Computed values

According to HSE06, substitutional Y on the Si site in beta-trisilicon tetranitride [P6$_3$/m, no. 176] (minimum-energy configuration at every charge state) (remark: the supercell may bias an open shell's anisotropy; not checked against measurements) has a change in formation energy at a hydrostatic volume change of -1.5% (charge 0) of 416 meV, a change in formation energy at a hydrostatic volume change of +1.5% (charge 0) of -413 meV, a change in formation energy at +2% biaxial strain in the (001) plane (charge 0) of -892 meV, a change in formation energy at -1% strain under uniaxial stress along [100] in the most favourable orientation (charge 0) of 52 meV and a change in formation energy at +1% strain under uniaxial stress along [100] in the most favourable orientation (charge 0) of -214 meV.
At the HSE06 level, the complex formed by substitutional Ge on the Al site and substitutional Si on the Al site in 2H-aluminium nitride (minimum-energy configuration at every charge state) (remark: not checked against measurements) shows a change in formation energy at a hydrostatic volume change of -1.5% (charge -2, Fermi level at the valence band top) of 226 meV, a change in formation energy at a hydrostatic volume change of +1.5% (charge -2, Fermi level at the valence band top) of -229 meV, a change in formation energy at -2% biaxial strain in the (001) plane (charge -2, Fermi level at the valence band top) of 423 meV, a change in formation energy at +2% biaxial strain in the (001) plane (charge -2, Fermi level at the valence band top) of -594 meV, a change in formation energy at -1% strain under uniaxial stress along [100] in the most favourable orientation (charge -2, Fermi level at the valence band top) of 70 meV and a change in formation energy at +1% strain under uniaxial stress along [100] in the most favourable orientation (charge -2, Fermi level at the valence band top) of -116 meV.
According to HSE06, the complex formed by substitutional As on the Si site and H in an interstitial position in 4H-carborundum [P6$_3$mc, no. 186] (minimum-energy configuration at every charge state) (remark: not checked against measurements) has a change in formation energy at a hydrostatic volume change of -1.5% (charge 0) of 97 meV, a change in formation energy at a hydrostatic volume change of +1.5% (charge 0) of -94 meV, a change in formation energy at -2% biaxial strain in the (001) plane (charge 0) of 225 meV, a change in formation energy at +2% biaxial strain in the (001) plane (charge 0) of -236 meV, a change in formation energy at -1% strain under uniaxial stress along [100] in the most favourable orientation (charge 0) of 33 meV and a change in formation energy at +1% strain under uniaxial stress along [100] in the most favourable orientation (charge 0) of -51 meV.
At the HSE06 level, the complex formed by a vacant Y site and H in an interstitial position in bixbyite yttrium sesquioxide (minimum-energy configuration at every charge state) (remark: not checked against measurements) shows a change in formation energy at a hydrostatic volume change of -1.5% (charge -2, Fermi level at the valence band top) of 96 meV, a change in formation energy at a hydrostatic volume change of +1.5% (charge -2, Fermi level at the valence band top) of -112 meV, a change in formation energy at -2% biaxial strain in the (001) plane in the most favourable orientation (charge -2, Fermi level at the valence band top) of -50 meV, a change in formation energy at +2% biaxial strain in the (001) plane in the most favourable orientation (charge -2, Fermi level at the valence band top) of -368 meV, a change in formation energy at -1% strain under uniaxial stress along [110] in the most favourable orientation (charge -2, Fermi level at the valence band top) of -40 meV and a change in formation energy at +1% strain under uniaxial stress along [110] in the most favourable orientation (charge -2, Fermi level at the valence band top) of -71 meV.
At the GGA-PBEsol level, substitutional Mo on the Ti site in rock-salt titanium(III) nitride (remark: not checked against measurements) shows a change in formation energy at a hydrostatic volume change of -1.5% of 30 meV, a change in formation energy at a hydrostatic volume change of +1.5% of -27 meV, a change in formation energy at -2% biaxial strain in the (001) plane of 80 meV, a change in formation energy at +2% biaxial strain in the (001) plane of -48 meV, a change in formation energy at -1% strain under uniaxial stress along [100] of 14 meV and a change in formation energy at +1% strain under uniaxial stress along [100] of -10 meV.
At the HSE06 level, substitutional N on the O site in rutile germanium(IV) oxide (minimum-energy configuration at every charge state) (remark: the supercell may bias an open shell's anisotropy; not checked against measurements) shows a change in formation energy at a hydrostatic volume change of -1.5% (charge 0) of 50 meV, a change in formation energy at a hydrostatic volume change of +1.5% (charge 0) of -48 meV, a change in formation energy at -2% biaxial strain in the (001) plane (charge 0) of 83 meV, a change in formation energy at +2% biaxial strain in the (001) plane (charge 0) of -54 meV, a change in formation energy at -1% strain under uniaxial stress along [100] (charge 0) of 9 meV and a change in formation energy at +1% strain under uniaxial stress along [100] (charge 0) of -10 meV.
At the HSE06 level, Si on B's site next to interstitial H in BN [F-43m] (in its lowest form at each charge) (remark: not checked against measurements) shows a change in formation energy at a hydrostatic volume change of -1.5% (charge 0) of 367 meV, a change in formation energy at a hydrostatic volume change of +1.5% (charge 0) of -357 meV, a change in formation energy at -2% biaxial strain in the (001) plane in the most favourable orientation (charge 0) of 776 meV, a change in formation energy at +2% biaxial strain in the (001) plane in the most favourable orientation (charge 0) of -729 meV, a change in formation energy at -1% strain under uniaxial stress along [110] in the most favourable orientation (charge 0) of 163 meV and a change in formation energy at +1% strain under uniaxial stress along [110] in the most favourable orientation (charge 0) of -216 meV.
At the HSE06 level, Zn on Si's site in Si2N2O [Cmc21] (in its lowest form at each charge) (remark: not checked against measurements) shows a change in formation energy at a hydrostatic volume change of -1.5% (charge -2, Fermi level at the valence band top) of 191 meV, a change in formation energy at a hydrostatic volume change of +1.5% (charge -2, Fermi level at the valence band top) of -195 meV, a change in formation energy at -2% biaxial strain in the (001) plane (charge -2, Fermi level at the valence band top) of 442 meV, a change in formation energy at +2% biaxial strain in the (001) plane (charge -2, Fermi level at the valence band top) of -488 meV, a change in formation energy at -1% strain under uniaxial stress along [100] (charge -2, Fermi level at the valence band top) of 114 meV and a change in formation energy at +1% strain under uniaxial stress along [100] (charge -2, Fermi level at the valence band top) of -130 meV.
According to HSE06, the complex formed by substitutional F on the O site and substitutional N on the O site in monoclinic InGaZnO$_4$ (indium gallium zinc oxide) [P2/m, no. 10] (cation-ordered cell, minimum-energy defect configuration for every charge state) (remark: the pair may not be bound; the supercell may bias an open shell's anisotropy; not checked against measurements) has a change in formation energy at a hydrostatic volume change of -1.5% (charge +3, Fermi level at the valence band top) of 306 meV, a change in formation energy at a hydrostatic volume change of +1.5% (charge +3, Fermi level at the valence band top) of -309 meV, a change in formation energy at -2% biaxial strain in the (001) plane (charge +3, Fermi level at the valence band top) of -228 meV, a change in formation energy at +2% biaxial strain in the (001) plane (charge +3, Fermi level at the valence band top) of 143 meV, a change in formation energy at -1% strain under uniaxial stress along [100] (charge +3, Fermi level at the valence band top) of -5 meV and a change in formation energy at +1% strain under uniaxial stress along [100] (charge +3, Fermi level at the valence band top) of -2 meV.
At the HSE06 level, the complex formed by substitutional Al on the Zr site and substitutional C on the O site in monoclinic ordered Hf$_{0.5}$Zr$_{0.5}$O$_2$ [Pc, no. 7] (alloy with ordered site occupancies, energetically preferred defect structure taken separately for each charge) (remark: the supercell may bias an open shell's anisotropy; not checked against measurements) shows a change in formation energy at a hydrostatic volume change of -1.5% (charge 0) of 77 meV, a change in formation energy at a hydrostatic volume change of +1.5% (charge 0) of -87 meV, a change in formation energy at -2% biaxial strain in the (001) plane (charge 0) of -54 meV, a change in formation energy at +2% biaxial strain in the (001) plane (charge 0) of -14 meV, a change in formation energy at -1% strain under uniaxial stress along [100] (charge 0) of -34 meV and a change in formation energy at +1% strain under uniaxial stress along [100] (charge 0) of 27 meV.
According to HSE06, Ti on Ga's site in zinc-blende GaP [F-43m] (in its lowest form at each charge) (remark: not checked against measurements) has a change in formation energy at a hydrostatic volume change of -1.5% (charge +1, Fermi level at the valence band top) of 45 meV, a change in formation energy at a hydrostatic volume change of +1.5% (charge +1, Fermi level at the valence band top) of -43 meV, a change in formation energy at -2% biaxial strain in the (001) plane in the most favourable orientation (charge +1, Fermi level at the valence band top) of 129 meV, a change in formation energy at +2% biaxial strain in the (001) plane in the most favourable orientation (charge +1, Fermi level at the valence band top) of 58 meV, a change in formation energy at -1% strain under uniaxial stress along [110] in the most favourable orientation (charge +1, Fermi level at the valence band top) of 73 meV and a change in formation energy at +1% strain under uniaxial stress along [110] in the most favourable orientation (charge +1, Fermi level at the valence band top) of 15 meV.
At the HSE06 level, the complex formed by substitutional C on the Si site and interstitial O in low quartz (silicon(IV) oxide) (minimum-energy configuration at every charge state) (remark: the supercell may bias an open shell's anisotropy; not checked against measurements) shows a change in formation energy at a hydrostatic volume change of -1.5% (charge +1, Fermi level at the valence band top) of -25 meV, a change in formation energy at a hydrostatic volume change of +1.5% (charge +1, Fermi level at the valence band top) of 34 meV, a change in formation energy at -2% biaxial strain in the (001) plane (charge +1, Fermi level at the valence band top) of -51 meV, a change in formation energy at -1% strain under uniaxial stress along [100] in the most favourable orientation (charge +1, Fermi level at the valence band top) of -66 meV and a change in formation energy at +1% strain under uniaxial stress along [100] in the most favourable orientation (charge +1, Fermi level at the valence band top) of -4 meV.